{"compound": "NdZnSbO", "space_group": "P4/nmm", "method": "HSE06", "remark": "4f levels left out", "calculated band gap [eV]": 0.82}
{"compound": "MgGa₂Te₄", "space_group": "P3̄m1", "method": "r2SCAN+rVV10", "volume [Å³ per atom]": 30.7}
{"compound": "SnVO₄", "space_group": "I4₁md", "method": "r2SCAN+U", "magnetic moment [μB per atom]": 0.00}
{"compound": "I-copper(I) tetrathiomolybdate", "space_group": "I4̄2m", "method": "HSE06", "calculated least direct gap [eV]": 2.25, "calculated band gap with spin-orbit coupling [eV]": 1.89}
{"compound": "Be2SnSiAs4", "space_group": "I-4", "system": "V on Sn's site", "method": "the study of a defect (r2SCAN, against HSE06's band edges)", "defect's formation energy in mid-gap, under the growth that favours it [eV]": 1.10, "defect's formation energy in mid-gap on its cheapest site, under the growth that favours it [eV]": 1.10}
{"compound": "InF3", "space_group": "R-3c", "system": "(01-12) surface", "method": "r2SCAN+rVV10", "remark": "may be polar", "surface energy [J/m²]": 1.60}
{"compound": "ScVO₄ (scandium vanadate)", "space_group": "P2", "system": "spin polarization neglected", "measured": "ScVO4 (I41/amd): density = 3600 kg/m³", "method": "r²SCAN", "density [g/cm³]": 4.15, "cohesive energy [eV/atom]": 6.38}
{"compound": "Mn₉Co₈Al₁₈Ge", "space_group": "C2/m", "method": "r²SCAN", "density [g/cm³]": 5.51, "energy above competing phases [meV/atom]": 63, "cohesive energy [eV/atom]": 4.11, "states at Fermi level [per eV per atom]": 0.36}
{"compound": "Ba2Ir3O8", "space_group": "C2/m", "method": "r²SCAN", "formation energy [eV per atom]": -1.58}
{"compound": "HgAl₂S₄", "space_group": "I4̄", "method": "HSE06", "calculated least direct gap [eV]": 3.23, "calculated band gap with spin-orbit coupling [eV]": 3.13}
{"compound": "Sr₂CaWO₆", "space_group": "I4/m", "method": "r2SCAN+rVV10", "formation energy [eV per atom]": -3.11}
{"compound": "ZrTa₂B₄ (114)", "space_group": "Immm", "method": "r²SCAN", "work function [eV]": 3.81}